Computed values

We ran PBEsol on a free-standing 2D crystal of SiP and found that its mean nearest-neighbor separation is 2.267 Å, its geometric thickness (center to center of the outermost atoms) is 4.739 Å and its average distance from P to its 3 nearest neighbors is 2.275 Å. When the (001) ReSTe surface (F-43m, cubic) (15.0 Å film) is calculated with LDA (remark: doubtful: it includes the strain energy of another functional's geometry), the surface energy per unit area is 0.83 J m⁻². We ran PBEsol on N substituting for O in rutile TiO2 (P42/mnm) (1 in 16) and found that its lattice constant a is 4.603 Å, its unit-cell edge length c is 2.952 Å, its average of the 3 shortest interatomic distances from the doping site is 1.987 Å and its lattice volume change on a per-atom basis is 0.673 %. We ran PBE on the (110) surface of zinc-blende GaN (F-43m) (4.8 Å film) and found that its mean nearest-neighbor separation is 1.892 Å, its vertical distance between the film's topmost and bottommost nuclei is 3.314 Å and its shortest interatomic contact is 1.862 Å. We ran r2SCAN on substitutional iron on the cobalt site (Fe(Co)) in CoBa2O4 (Pnma, orthorhombic) (1 in 4) (remark: not the ground state) and found that its computed largest energy gap near the Fermi level is 0.421 eV and its computed ε(lowest unoccupied) − ε(highest occupied) is 0.421 eV. We ran PBEsol on the (10-10) surface of hcp Ru (P63/mmc) (7.0 Å film) and found that its surface energy per unit area is 3.37 J m⁻². We ran PBE on a (001) thin film of WSi2 (about 12 Å thick, with As for the outermost Si) and found that its mean nearest-neighbor separation is 2.634 Å, its geometric thickness (center to center of the outermost atoms) is 10.90 Å and its minimum distance d_min from a substitution site to any atom in the rest of the slab is 2.755 Å. We ran PET-OMAD-S (machine-learned potential) on the (100) Ge2Si surface (C2/m, monoclinic) (12.0 Å film, hydrogen-capped) and found that its surface energy referenced to the bulk and molecular H2 is 0.233 J m⁻². When the (110) B3 AlP surface (7.8 Å film) is calculated with MS2, the electron affinity (EA) is 4.27 eV. When Mo3ReS3Se2Te3 (Cm, monoclinic) is calculated with r2SCAN+D3(BJ)-ATM (remark: doubtful: it includes the strain energy of another functional's geometry), the formation enthalpy is -0.54 eV per atom. When Al4Sb3As (P-43m, cubic) is calculated with revPBE (remark: doubtful: it includes the strain energy of another functional's geometry), the mixing energy relative to AlSb and AlAs in the F-43m structure is 24.36 meV per atom. When the (100) γ''-NbNi3 surface (I4/mmm, tetragonal) (7.3 Å film) is calculated with r2SCAN, the near-Fermi-level density of states (DOS, window half-width ≈ 0.2 eV) is 1.015 states/eV per atom.